According to r2SCAN, SrPd3Cu2 (P6/mmm) has a compression modulus of 113 GPa. According to r2SCAN, Mg2InSbN4 (Pmn21) has an electron effective mass of 0.18 m_0. According to r2SCAN+rVV10, C4H12N2O10Se2V2 (P21/c) has an electron effective mass of 15.00 m_0. According to r2SCAN, La7Nb3W4O30 (P-1) has a mh at 6° to [100] of 2.1 m_0, a hole effective mass at 7° from the b axis of 9.3 m_0 and a m* of holes at 2° from the normal to (001) of 31 m_0. According to r2SCAN, SrAs2O6 (C2/c) has an energy separation between the two highest valence bands of 0.49 eV. According to r2SCAN+rVV10, intermetallic BaSr2Cu (Cmcm) has a magnitude of CQ(Sr) of 8.24 MHz, a highest nuclear quadrupole resonance frequency of strontium of 1.26 MHz, a Vzz(Cu) of -3.65 ×10²¹ V/m², an asymmetry parameter η of the Cu EFG tensor of 0.71, a magnitude of CQ(Cu) of 19.4 MHz and a highest nuclear quadrupole resonance frequency of copper of 10.5 MHz. At the r2SCAN+rVV10 level, Nd2Te5 (Cmcm) shows a spectral width of the indefinite-permittivity range of 1.72 eV and a mean ε2 over 800–2500 nm (interband only, no Drude term) of 9.4. According to r2SCAN+rVV10, Ra2HfSe4 (I4/mmm) has an E_hull of 0.0 meV per atom, an energy of cohesion of 4.99 eV atom⁻¹, a ρ_calc of 7.03 g cm⁻³ and a ΔHf (incl. SOC) of -2.007 eV atom⁻¹. At the r2SCAN+U level, FrMo2O6 (francium molybdenum oxide) (Fd-3m) shows a minimum molybdenum–oxygen bond distance d_min of 1.93 angstrom and a minimum francium–oxygen bond distance d_min of 3.27 angstrom. According to r2SCAN+rVV10, C8H24O4P2S (P42/nmc) has a Vzz(P) of 0.37 ×10²¹ V/m², an asymmetry parameter η of the P EFG tensor of 0.48, a Vzz(O) of 13.5 ×10²¹ V/m², an asymmetry parameter η of the O EFG tensor of 0.01, a magnitude of CQ(O) of 8.37 MHz and a highest nuclear quadrupole resonance frequency of oxygen of 2.51 MHz. At the r2SCAN level, CaLaNi4Ge2 (P-6m2) shows a density of electronic states at εF of 0.58 per eV per atom. At the r2SCAN+rVV10 level, BiCdSe2I (C2/m) shows a second-order elastic constant C11 of 53.5 GPa, a second-order elastic constant C12 of 27.3 GPa, a second-order elastic constant C13 of 24.6 GPa, a second-order elastic constant C22 of 75.7 GPa, a second-order elastic constant C23 of 27.1 GPa and a second-order elastic constant C33 of 51.9 GPa. According to r2SCAN, Ca6Ga2O (P21/c) has a Vzz(Ga) of -2.39 ×10²¹ V/m², an asymmetry parameter η of the Ga EFG tensor of 0.86, a magnitude of CQ(Ga) of 9.87 MHz, a highest nuclear quadrupole resonance frequency of gallium of 5.51 MHz, a Vzz(O) of -0.48 ×10²¹ V/m² and an asymmetry parameter η of the O EFG tensor of 0.67. At the r2SCAN level, Zr4CO (Pnc2) shows a Zr 4d orbital occupancy per atom of 2.9, an EF-referenced center of mass of the occupied Zr 4d partial DOS of -1.92 eV, a C 2p orbital occupancy per atom of 3.3, an EF-referenced center of mass of the occupied C 2p partial DOS of -3.24 eV, an O 2p orbital occupancy per atom of 4.8 and an EF-referenced center of mass of the occupied O 2p partial DOS of -6.78 eV. According to r2SCAN, Er3Ni13B2 (erbium nickel boride) (P6/mmm) has a ⟨V_Bader⟩(Er) of 14.3 Å^3, a ⟨V_Bader⟩(Ni) of 12.6 Å^3 and a ⟨V_Bader⟩(B) of 7.6 Å^3. At the r2SCAN level, intermetallic Ba3AgTl2 (Cmmm) shows an Im ε_inter at ħω = 0.5 eV of 36, an Im ε_inter at ħω = 0.75 eV of 46, an Im ε_inter at ħω = 1 eV of 40, an Im ε_inter at ħω = 1.25 eV of 24, an Im ε_inter at ħω = 1.5 eV of 17 and an Im ε_inter at ħω = 2 eV of 11. At the r2SCAN+rVV10 level, Tl3TbTm2Se6 (thallium terbium thulium selenide) (C2/m) shows a ⟨V_Bader⟩(Tl) of 30.2 Å^3, a ⟨V_Bader⟩(Tb) of 16.9 Å^3, a ⟨V_Bader⟩(Tm) of 15.2 Å^3 and a ⟨V_Bader⟩(Se) of 33.0 Å^3. At the r2SCAN+rVV10 level, BaEuMgTe3 (barium europium magnesium telluride) (Cmcm) shows a minimum magnesium–tellurium bond distance d_min of 2.76 angstrom, a minimum europium–tellurium bond distance d_min of 3.24 angstrom and a minimum barium–tellurium bond distance d_min of 3.52 angstrom. According to r2SCAN+rVV10, intermetallic ThBi2 (P4/nmm) has a Vzz(Th) of 6.04 ×10²¹ V/m², an asymmetry parameter η of the Th EFG tensor of 0.00, a magnitude of CQ(Th) of 455 MHz and a highest nuclear quadrupole resonance frequency of thorium of 136 MHz. At the r2SCAN+U level, BaFeBP2O9 (P-1) shows an enthalpy of formation of -2.63 eV atom⁻¹. At the r2SCAN level, intermetallic La2MgZn6 (P-3m1) shows an Im ε_inter at ħω = 0.5 eV of 92, an Im ε_inter at ħω = 0.75 eV of 53, an Im ε_inter at ħω = 1 eV of 41, an Im ε_inter at ħω = 1.25 eV of 34, an Im ε_inter at ħω = 1.5 eV of 29 and an Im ε_inter at ħω = 2 eV of 18. According to r2SCAN, intermetallic Zr2Fe3Al (R-3m) has a compression modulus of 130 GPa. According to r2SCAN, intermetallic Sc4PtZn3 (P4/mmm) has a Sc 3d orbital occupancy per atom of 2.1, an EF-referenced center of mass of the occupied Sc 3d partial DOS of -1.90 eV, a Pt 5d orbital occupancy per atom of 9.0, an EF-referenced center of mass of the occupied Pt 5d partial DOS of -3.90 eV, a Zn 3d orbital occupancy per atom of 9.9 and an EF-referenced center of mass of the occupied Zn 3d partial DOS of -7.25 eV. At the r2SCAN level, intermetallic La6Ag5Sn (Immm) shows a product of resistivity and electron mean free path along the least favourable axis of 25.4 ×10⁻¹⁶ Ω m². At the r2SCAN level, Sc4Ru3Ge (scandium ruthenium germanide) (R-3m) shows a density of electronic states at εF of 0.44 per eV per atom. According to r2SCAN, YAu6Zn6 (P6/mmm) has an avg. Bader charge (Y) of 1.86 e, an avg. Bader charge (Au) of -0.72 e and an avg. Bader charge (Zn) of 0.41 e. According to r2SCAN+rVV10, TlNp2Br6 (thallium neptunium bromide) (C2/m) has a net spin moment of 1.00 Bohr magnetons per atom. According to r2SCAN, intermetallic CaSc4Au5 (P4/mmm) has a reflectivity for light of wavelength 450 nm of 29 %, a reflectivity for light of wavelength 550 nm of 36 %, a reflectivity for light of wavelength 633 nm of 51 % and a reflectivity for light of wavelength 650 nm of 53 %. At the r2SCAN level, intermetallic MnPt5 (Cmmm) shows a CIE 1976 lightness of 85, a CIE 1976 a* coordinate of 0.00, a color parameter b* of 2 and a CIELAB chroma C* of 2. According to r2SCAN, MgHf(SO4)3 (R3c) has a Hf 5d orbital occupancy per atom of 1.7, a DOS-weighted average of E − E_VBM over occupied Hf 5d states of -4.72 eV, a S 3p orbital occupancy per atom of 1.2, a DOS-weighted average of E − E_VBM over occupied S 3p states of -6.27 eV, an O 2p orbital occupancy per atom of 4.9 and a DOS-weighted average of E − E_VBM over occupied O 2p states of -2.98 eV. At the r2SCAN+rVV10 level, C6H6F4N2O3 (P21) shows an electron effective mass of 5.40 m_0. According to r2SCAN+rVV10, Fe4Te3Se (Cmm2) has a largest sphere-integrated spin magnetisation of 3.05 Bohr magnetons and a relative energy of the lowest-lying non-altermagnetic spin structure (lowest altermagnet taken as zero) of -246 meV per magnetic atom.